* KTi17Ta3C14O10 (space group P-3m1, no. 164): r²SCAN mean specific surface energy of the Wulff polyhedron 0.52 J m⁻², Wulff area fraction of the main facet family 72 %, flatness of the equilibrium crystal habit 5.81, elongation of the equilibrium crystal habit 1, Wulff crystal sphericity 0.56, energy of formation of a 5 nm nanocrystal -1.660 eV atom⁻¹
* ζ-V2O5 (space group C2/m): r²SCAN mean specific surface energy of the Wulff polyhedron 0.30 J m⁻², Wulff area fraction of the main facet family 53 %, flatness of the equilibrium crystal habit 2.76, elongation of the equilibrium crystal habit 1.03, energy of formation of a 5 nm nanocrystal -2.405 eV atom⁻¹